{"compound": "Zr at the [11̄00](112̄3) STGB in hcp Ru (tilt axis [11̄00], boundary plane (112̄3))", "system": "1 solute atom per 0.83 nm²", "method": "DFT (r2SCAN)", "remark": "not checked against measurements; the host has moments that may be an artifact", "free surface segregation energy E_seg (bulk Ru substitutional reference, most stable site on either fracture surface, exothermic negative) [eV]": -1.84}